cubic TiO$_{2}$ [Fm$\bar{3}$m] / DFT (PBEsol) (remark: doubtful) / minimum optical phonon frequency ω$_{min}$ at the Γ point (imaginary modes negative) 82.19 cm^-1
Ga3InAlN5 [Cm] / PET-OMat-S (machine-learned potential) / minimum optical phonon frequency ω$_{min}$ at the Γ point (imaginary modes negative) -68.17 cm^-1
BaCaTi$_{2}$O$_{6}$ [Cmcm] / MACE-MPA-0 (machine-learned potential) / minimum optical phonon frequency ω$_{min}$ at the Γ point (imaginary modes negative) -169.4 cm^-1
Al$_{3}$BP$_{2}$As$_{2}$ [Pmm2] / MACE-MPA-0 (machine-learned potential) / minimum optical phonon frequency ω$_{min}$ at the Γ point (imaginary modes negative) 87.84 cm^-1
cubic BaTiO$_{3}$ / PET-OMat-S+D3(BJ) (machine-learned potential) / minimum optical phonon frequency ω$_{min}$ at the Γ point (imaginary modes negative) -219.2 cm^-1
hexagonal Sc2AlBi3 [P-6m2] / PET-OMat-S (machine-learned potential) (remark: doubtful: it relaxed to a cell whose proportions differ from the given one's by over 8%) / minimum optical phonon frequency ω$_{min}$ at the Γ point (imaginary modes negative) 41.91 cm^-1
LiCaP [P$\bar{6}$2m] / DFT (PBEsol) / minimum optical phonon frequency ω$_{min}$ at the Γ point (imaginary modes negative) 150.0 cm^-1
PbSnSTe [Pmmn], +2.4% uniaxial strain along [001], other dimensions held / DFT (PBE) / minimum optical phonon frequency ω$_{min}$ at the Γ point (imaginary modes negative) -56.44 cm^-1
HfWSiC [Pmmm] / DFT (PBE) / minimum optical phonon frequency ω$_{min}$ at the Γ point (imaginary modes negative) -202.5 cm^-1
Ti$_{7}$CoSi$_{8}$ [Pm] / MACE-MPA-0 (machine-learned potential) / minimum optical phonon frequency ω$_{min}$ at the Γ point (imaginary modes negative) 92.46 cm^-1
SrAg2Si2 [I4/mmm], +2% biaxial strain in the (001) plane, other dimensions held / DFT (PBEsol) / minimum optical phonon frequency ω$_{min}$ at the Γ point (imaginary modes negative) 79.55 cm^-1
RbNaH$_{2}$O$_{2}$ [Pm], +3% biaxial strain in the (001) plane / SevenNet-0 (machine-learned potential) / minimum optical phonon frequency ω$_{min}$ at the Γ point (imaginary modes negative) 44.81 cm^-1
2H-BaMnO$_{3}$ [P6$_{3}$/mmc] / DFT (PBE) / minimum optical phonon frequency ω$_{min}$ at the Γ point (imaginary modes negative) -33.30 cm^-1
WMoS$_{3}$Te [P3m1], +3% biaxial strain in the (0001) plane / PET-OMat-S+D3(BJ) (machine-learned potential) / minimum optical phonon frequency ω$_{min}$ at the Γ point (imaginary modes negative) 30.15 cm^-1
Sn$_{2}$CGe [Pmm2] / DFT (r2SCAN) / minimum optical phonon frequency ω$_{min}$ at the Γ point (imaginary modes negative) 79.93 cm^-1
Na$_{2}$La$_{2}$Zr$_{3}$O$_{10}$ [I4/mmm] / SevenNet-l3i5+D3(BJ) (machine-learned potential) / minimum optical phonon frequency ω$_{min}$ at the Γ point (imaginary modes negative) -135.0 cm^-1
β-Sn [I41/amd], +2% biaxial strain in the (001) plane, other dimensions held / DFT (PBEsol) / minimum optical phonon frequency ω$_{min}$ at the Γ point (imaginary modes negative) 37.46 cm^-1
HfSeS [P$\bar{3}$m1], +3% biaxial strain in the (0001) plane, other dimensions held / PET-MAD-S 1.6+D3(BJ) (machine-learned potential) / minimum optical phonon frequency ω$_{min}$ at the Γ point (imaginary modes negative) 13.99 cm^-1
ε-CoSi, +1.5% biaxial strain in the (111) plane, other dimensions held / PET-MAD-S 1.6 (machine-learned potential) / minimum optical phonon frequency ω$_{min}$ at the Γ point (imaginary modes negative) 172.6 cm^-1
Zn$_{2}$SSe [P$\bar{4}$m2], +0.8% biaxial strain in the (110) plane / PET-OMat-S+D3(BJ) (machine-learned potential) / minimum optical phonon frequency ω$_{min}$ at the Γ point (imaginary modes negative) 75.96 cm^-1
Al3Ga2PAs4 [R3m] / PET-OMat-S (machine-learned potential) / minimum optical phonon frequency ω$_{min}$ at the Γ point (imaginary modes negative) 48.19 cm^-1
Si$_{3}$C [R3m], -3% uniaxial strain along [0001] / DFT (r2SCAN) / minimum optical phonon frequency ω$_{min}$ at the Γ point (imaginary modes negative) 151.6 cm^-1
Na$_{2}$Be$_{3}$S$_{4}$ [P$\bar{6}$m2] / DFT (PBEsol) / minimum optical phonon frequency ω$_{min}$ at the Γ point (imaginary modes negative) 45.99 cm^-1 / average electronic part of the relative permittivity 3.840 / isotropically averaged refractive index n(λ → ∞) 1.960 / signed birefringence (n$_{ε}$ − n$_{ω}$) -0.335
BN [P$\bar{6}$m2], +3% biaxial strain in the (0001) plane, other dimensions held / r2SCAN+rVV10 / minimum optical phonon frequency ω$_{min}$ at the Γ point (imaginary modes negative) 58.51 cm^-1
Au$_{3}$PdSn$_{4}$ [P$\bar{3}$m1] / MACE-MPA-0 (machine-learned potential) / minimum optical phonon frequency ω$_{min}$ at the Γ point (imaginary modes negative) 37.88 cm^-1
TaSi$_{7}$C$_{8}$ [R3m] / PET-MAD-S 1.6 (machine-learned potential) / minimum optical phonon frequency ω$_{min}$ at the Γ point (imaginary modes negative) 71.97 cm^-1
wurtzite MgTe / DFT (PBEsol) / minimum optical phonon frequency ω$_{min}$ at the Γ point (imaginary modes negative) 36.30 cm^-1 / average electronic part of the relative permittivity 5.573 / isotropically averaged refractive index n(λ → ∞) 2.361 / signed birefringence (n$_{ε}$ − n$_{ω}$) 0.028
AgCuS [Cmcm] / DFT (PBE) / minimum optical phonon frequency ω$_{min}$ at the Γ point (imaginary modes negative) 38.90 cm^-1
Li$_{2}$HfMoO$_{6}$ [R3] / PET-OMat-S (machine-learned potential) / minimum optical phonon frequency ω$_{min}$ at the Γ point (imaginary modes negative) 142.3 cm^-1
B$_{2}$NP [P3m1], -1% biaxial strain in the (11-20) plane / GFN1-xTB (tight binding) / minimum optical phonon frequency ω$_{min}$ at the Γ point (imaginary modes negative) 262.5 cm^-1
Ga4PAs3 [Pmm2] / MACE-MPA-0 (machine-learned potential) / minimum optical phonon frequency ω$_{min}$ at the Γ point (imaginary modes negative) 73.50 cm^-1
TiFePt3Ni3 [P-4m2] / EAM (force field) / minimum optical phonon frequency ω$_{min}$ at the Γ point (imaginary modes negative) 90.61 cm^-1